formula & symmetry & system & method & remark & result \\
\hline
orthorhombic HfO2 & Pca2_1 & F atom occupying an O lattice site next to a Mg atom occupying a Hf lattice site, 0 charge state, spin-1/2, at the O site with 3 Hf neighbors at an average distance of 2.10 Å, near-C1 symmetry & PBEsol on HSE06 geometries & this charge is never the stable one; the electron may be partly the host's own & net spin on all the F atoms 0.00 electrons; net spin on all the Hf atoms -0.02 electrons; net spin on all the Mg atoms 0.00 electrons; net spin on all the O atoms 1.03 electrons \\
ZrHfO4 & Pc & F atom occupying an O lattice site next to an Y atom occupying a Zr lattice site, polar orthorhombic polymorph, (001) planes occupied alternately by hafnium and zirconium, net charge +1, electron spin 1/2, at the oxygen position averaging 2.11 Å from 1 Hf and 2 Zr, symmetry close to C1 & DFT-HSE06 & a lower, rearranged state exists & net spin on all the F atoms 0.00 electrons; net spin on all the Hf atoms -0.03 electrons; net spin on all the O atoms 1.04 electrons; net spin on all the Y atoms 0.00 electrons; net spin on all the Zr atoms -0.01 electrons \\
quartz-type GeO2 & - & F atom occupying an O lattice site next to a Si atom occupying a Ge lattice site, 0 charge state, S = 1/2, symmetry close to C1 & DD-PBE0 on HSE06 geometries & this charge is never the stable one & net spin on all the F atoms 0.09 electrons; net spin on all the Ge atoms 0.53 electrons; net spin on all the O atoms 0.38 electrons; net spin on all the Si atoms 0.00 electrons \\